Simulation summary

[r²SCAN with HSE06 band edges] interface between Y₃Si₅ and AlP (001) (remark: this method failed a lab check: a barrier's change between two contacts on one III–V crystal; this method failed a lab check: a barrier's change between two nitrides or other such compounds on Si or Ge): electron barrier = 0.448 eV, hole barrier = 1.81 eV
[r²SCAN+rVV10 with HSE06 band edges] bcc Nb (100) on cubic BaZrO₃ (100), fit 2 (remark: this method failed a lab check: a barrier's change between two metals on one substrate): electron barrier = 0.880 eV, hole barrier = 3.80 eV
[r²SCAN+rVV10] Au(001) on YTaO4(−111) (M′-fergusonite structure) (remark: this method failed a lab check: a work of adhesion's change between two substrates): work of separation = 0.680 J/m², work of adhesion (at most twice the metal's surface energy) = 0.675 J/m², contact angle = 121 degrees
[HSE06 with spin–orbit coupling] InP/InAs₁₋ₓPₓ (x = 0.6875), pseudomorphic on InP(001): electron barrier from the first layer into the second = -0.148 eV, hole barrier from the first layer into the second = -0.216 eV, calculated first layer's gap = 1.38 eV, calculated second layer's gap = 1.02 eV
[r2SCAN] Mn5Ge3 (P63/mcm), (0001) surface: surface energy = 1.11 J/m2
[r²SCAN+rVV10] NbN (001) covered by Sn (100): work of separation = 1.14 J/m², work of adhesion (at most twice the metal's surface energy) = 1.14 J/m², contact angle = 23.2 degrees, spacing = 2.69 Å
[r²SCAN+rVV10] P-3m1 SiTe2(10-10) on Fm-3m PbSe(111), fit 3 (remark: this method failed a lab check: work of separation): work of separation = 0.256 J/m²
[r²SCAN+rVV10 with HSE06 band edges] P-3m1 Ge2Sb2Te5(0001) on P21/m HfS3(001): valence offset (film less substrate) = 1.69 eV, conduction offset (film less substrate) = 0.0857 eV
[r²SCAN+rVV10 with HSE06 band edges] film of rhombohedral MoS₂ (0001) on rhombohedral MgB₉N (0001): valence offset (film less substrate) = -0.0308 eV, conduction offset (film less substrate) = -0.974 eV
[r²SCAN+rVV10] I4/m Ba2CaWO6(101) on P63/mmc WSe2(0001): work of separation = 0.407 J/m², shortest distance across = 3.01 Å, interface dipole = -0.755 eV
[r²SCAN+rVV10] orthorhombic Hf₃AlN (001)/cubic K₂Se (110) interface (remark: this method failed a lab check: work of separation): work of separation = 1.10 J/m²
[r²SCAN+rVV10] cubic FeNi₃ (111)/MAX-phase Ti₂GaN (0001) interface: work of separation = 5.05 J/m², shortest distance across = 2.36 Å, contact potential = 0.0995 eV
[r2SCAN] Zn on ZnTe(001): interface energy = 0.691 J/m²
[r²SCAN+rVV10 with HSE06 band edges] film of trigonal GeO₂ (101̄0) on tetragonal La₂Pd₂O₅ (110): valence offset (film less substrate) = -2.29 eV, conduction offset (film less substrate) = 0.280 eV
[r²SCAN+rVV10] P63/mmc C(0001) on P-3m1 PtS2(0001): shortest distance across = 3.38 Å, interface dipole = -1.07 eV
[r²SCAN+rVV10 with HSE06 band edges] film of hexagonal MoS₂ (0001) on rhombohedral B (101̄1): valence offset (film less substrate) = -0.482 eV, conduction offset (film less substrate) = -1.09 eV